tellurantimony (Sb2Te3), [11-20]–[1-100] shear strain: +3.6% by PET-OMat-S+D3(BJ) (machine-learned potential) → elastic strain energy 2.748 meV/atom, shear stress τ 0.752 GPa
Sn4HfSe10 in P-3m1, uniaxial [1-100] strain of -4.5% by r2SCAN+D3(BJ) → elastic strain energy 18.67 meV/atom, σ (uniaxial, tension positive) -5.063 GPa
Al3Fe5 in Cmmm, +1.5% [001] uniaxial strain, lateral dimensions fixed by BEEF-vdW (remark: doubtful) → elastic strain energy 2.781 meV/atom, σ (uniaxial, tension positive) -0.068 GPa
WIn6O12 in R-3, [1-100]–[0001] shear strain: +3.6% by PET-OMAD-S (machine-learned potential) → elastic strain energy 3.790 meV/atom, shear stress τ 2.728 GPa
PtSn2S6 in C2/m, under biaxial strain of -1.5% in the (001) plane, other dimensions fixed by rev-vdW-DF2 → elastic strain energy 4.023 meV/atom, average of the two in-plane principal stresses (tension taken as positive) -1.830 GPa
Sn3Ge12Pb in P3m1, -0.5% uniaxial strain along [11-20] by PET-OMat-S (machine-learned potential) → elastic strain energy 0.196 meV/atom, σ (uniaxial, tension positive) -0.413 GPa
MoZr4N4 in I4/m, (001) in-plane biaxial strain of +1.5% by PET-MAD-S 1.6 (machine-learned potential) → elastic strain energy 8.888 meV/atom, average of the two in-plane principal stresses (tension taken as positive) 7.198 GPa
Cu2PtPdO4 in P2/m, uniaxial [001] strain of -1% by r²SCAN (remark: doubtful) → elastic strain energy 1.045 meV/atom
AlInZn4O7 in P6_3/mmc, uniaxial [1-100] strain of -2.4% by MACE-MPA-0 (machine-learned potential) → elastic strain energy 2.989 meV/atom, σ (uniaxial, tension positive) -3.267 GPa
ZnHg5Se5Te in P3, under biaxial strain of +3% in the (0001) plane, other dimensions fixed by Stillinger-Weber (force field) → elastic strain energy 18.50 meV/atom, average of the two in-plane principal stresses (tension taken as positive) 3.343 GPa
η2-AlCu in C2/m, +2.25% biaxial strain in the (001) plane by GGA-PBEsol (remark: doubtful) → elastic strain energy 9.481 meV/atom
Pd9Fe7 in I4/mmm, (110) in-plane biaxial strain of -0.5% by MEAM (force field) (remark: not the ground state; doubtful: it relaxed to a cell whose proportions differ from the given one's by over 8%) → elastic strain energy 0.539 meV/atom, average of the two in-plane principal stresses (tension taken as positive) -1.254 GPa
GaNbO4 in C2/m, +0.75% uniaxial strain along [100] by r²SCAN → elastic strain energy 0.462 meV/atom, σ (uniaxial, tension positive) 1.404 GPa
LuY4P5 in I4/m, under biaxial strain of +3% in the (001) plane, other dimensions fixed by PET-OMat-S (machine-learned potential) → elastic strain energy 25.62 meV/atom, average of the two in-plane principal stresses (tension taken as positive) 5.614 GPa
CuZn3Au12 in Im-3m, (001) in-plane biaxial strain of +1.2% by GGA-PBEsol → elastic strain energy 1.222 meV/atom, average of the two in-plane principal stresses (tension taken as positive) 0.750 GPa
Ni8W in I4/mmm, uniaxial [100] strain of +2.4% by PET-OMat-S (machine-learned potential) → elastic strain energy 4.699 meV/atom, σ (uniaxial, tension positive) 5.330 GPa